Simulation summary

compound & symmetry & case & theory & remark & result \\
\hline
CsNC(010) slab & Amm2 & film 11.5 angstroms in thickness & r²SCAN+D4 & - & ionization energy 6.01 eV \\
bcc Fe(001) slab & Im3̄m & film 9.9 angstroms in thickness & PBE & - & net moment 2.55 μB/atom \\
Na₂S(110) slab & Fm3̄m & film 11.3 angstroms in thickness & PBE+D3(BJ) & doubtful: it includes the strain energy of another functional's geometry & surface energy 0.61 J/m2 \\
BaSrCuO2Br & R3m & Na substituting for Ba, 1 in 4 & LDA & doubtful & calculated widest gap near the Fermi level 2.587 eV \\